First-principles data

NbMoSe3Te (P3m1); rev-vdW-DF2; electronic DOS in a window of about ±0.2 eV centered on the Fermi energy: 0.654 states/eV per atom
orthorhombic VW (Cmmm), under biaxial strain of -1.5% in the (001) plane; PBE; electronic DOS in a window of about ±0.2 eV centered on the Fermi energy: 0.904 states/eV per atom; average v_F: 4.907 10⁵ m/s; strain energy: 8.047 meV atom⁻¹; average in-plane normal stress (+ tensile, − compressive): -5.532 GPa
orthorhombic Cu3CTe (Amm2), at the lattice parameters of Cu3CSe; PBE; electronic DOS in a window of about ±0.2 eV centered on the Fermi energy: 0.505 states/eV per atom
trigonal Sn2Si5Ge (P3m1), +0.5% uniaxial deformation along [11-20]; PBE; electronic DOS in a window of about ±0.2 eV centered on the Fermi energy: 0.061 states/eV per atom
orthorhombic Ta2VRu3Si3 (Amm2); PBEsol; electronic DOS in a window of about ±0.2 eV centered on the Fermi energy: 0.750 states/eV per atom; spin polarization near E_F: 2.13 %; maximum site-projected spin moment: 0.275 Bohr magnetons
Ti3Al5 (Pmmm), +1% biaxial strain in the (010) plane; PBE; electronic DOS in a window of about ±0.2 eV centered on the Fermi energy: 0.602 states/eV per atom
TiTaCo6 (P4/mmm), +4.5% biaxial strain in the (100) plane, other dimensions held; WC; electronic DOS in a window of about ±0.2 eV centered on the Fermi energy: 1.113 states/eV per atom; spin polarization near E_F: -83.43 %; maximum site-projected spin moment: 1.121 Bohr magnetons
hexagonal BaYSiH (P-6m2); PBEsol (remark: doubtful); electronic DOS in a window of about ±0.2 eV centered on the Fermi energy: 0.083 states/eV per atom
ZrSnSe4, 2D slab; LDA; electronic DOS in a window of about ±0.2 eV centered on the Fermi energy: 0.201 states/eV per atom
monoclinic WV3Si2Ge2 (Pm), +1.5% shear deformation between [010] and [100]; r²SCAN; electronic DOS in a window of about ±0.2 eV centered on the Fermi energy: 0.581 states/eV per atom; strain energy: 0.113 meV atom⁻¹; shearing stress: 0.093 GPa
tetragonal Pt3Au5 (P4mm); PBEsol; electronic DOS in a window of about ±0.2 eV centered on the Fermi energy: 0.657 states/eV per atom
CoPb (Pm-3m); WC; electronic DOS in a window of about ±0.2 eV centered on the Fermi energy: 0.756 states/eV per atom; average v_F: 3.819 10⁵ m/s; spin polarization near E_F: -22.54 %; maximum site-projected spin moment: 0.952 Bohr magnetons
hexagonal FePd9 (P-6m2); PBE; electronic DOS in a window of about ±0.2 eV centered on the Fermi energy: 1.608 states/eV per atom; spin polarization near E_F: -30.07 %; maximum site-projected spin moment: 3.035 Bohr magnetons
monoclinic PtPdTe2Se2 (Pm), +2.4% uniaxial deformation along [010]; PBEsol; electronic DOS in a window of about ±0.2 eV centered on the Fermi energy: 0.415 states/eV per atom; strain energy: 4.127 meV atom⁻¹; σ (uniaxial, tension positive): 2.565 GPa
trigonal In3NSb2 (P3m1), at the lattice parameters of In3NAs2; PBEsol; electronic DOS in a window of about ±0.2 eV centered on the Fermi energy: 0.270 states/eV per atom
MnP-type FeAs (Pnma), +3% biaxial strain in the (001) plane; SCAN (remark: doubtful); electronic DOS in a window of about ±0.2 eV centered on the Fermi energy: 0.088 states/eV per atom
hexagonal TaNb3N4 (P-6m2), +0.8% uniaxial deformation along [11-20]; PBE; electronic DOS in a window of about ±0.2 eV centered on the Fermi energy: 0.199 states/eV per atom; strain energy: 1.019 meV atom⁻¹; σ (uniaxial, tension positive): 3.894 GPa
monoclinic PtNiGeSi (P21/m); optB88-vdW; electronic DOS in a window of about ±0.2 eV centered on the Fermi energy: 0.368 states/eV per atom
NiAs-type CrSb, pressurized to 15 GPa; PBEsol; electronic DOS in a window of about ±0.2 eV centered on the Fermi energy: 0.589 states/eV per atom; spin polarization near E_F: 19.75 %; maximum site-projected spin moment: 2.171 Bohr magnetons; vs expt.: CrSb (P63/mmc) at ambient pressure: ordered moment = 2.7 μB (for Cr, 298 K, neutron diffraction)
orthorhombic ZrPtSi2 (Pmma); revPBE; electronic DOS in a window of about ±0.2 eV centered on the Fermi energy: 0.525 states/eV per atom
trigonal Pb2ZnTe3 (P-3m1); PBE (remark: doubtful); electronic DOS in a window of about ±0.2 eV centered on the Fermi energy: 0.059 states/eV per atom
orthorhombic Ni3Sn (Pmmn); rSCAN (remark: doubtful); electronic DOS in a window of about ±0.2 eV centered on the Fermi energy: 0.597 states/eV per atom
tetragonal NbRu (P4/mmm), pressurized to 3 GPa; PBEsol; electronic DOS in a window of about ±0.2 eV centered on the Fermi energy: 1.141 states/eV per atom; average v_F: 4.734 10⁵ m/s
NiFe (P4/nmm), -2% biaxial strain in the (110) plane; PBEsol; electronic DOS in a window of about ±0.2 eV centered on the Fermi energy: 0.932 states/eV per atom; average v_F: 2.941 10⁵ m/s; spin polarization near E_F: -39.36 %; maximum site-projected spin moment: 2.515 Bohr magnetons; vs expt.: unstrained Fe0.5Ni0.5 (alloy, Fm-3m): ordered moment = 2.54 μB (single crystal, for Fe, 300 K, disordered, neutron scattering)